According to HISS, Ge_Ga with added H near the a-SiO₂/a-InGaZnO₄ interface (d_int = 2.5 Å (in a-InGaZnO₄, from interface #1)) (remark: one site in one model; not checked against measurements) has a binding energy of H relative to a free H atom (positive if bound), Fermi level at the VBM of amorphous InGaZnO₄ of 5.69 eV, an E_bind of H (isolated-atom reference, positive = stable against loss of the atom), EF at mid-gap of amorphous InGaZnO₄ of 3.91 eV and a binding energy with respect to atomic H (positive = exothermic binding) at EF = EC of amorphous InGaZnO₄ of 2.14 eV.